Simulation summary

| compound | symmetry | case | experiment | functional | theoretical Eg [eV] |
|---|---|---|---|---|---|
| TiO2 | P3221 | +0.8% biaxial strain in the (0001) plane | unstrained TiO2 (phase not stated): band gap 3.0 eV (298 K) | PBE0 | 5.6 |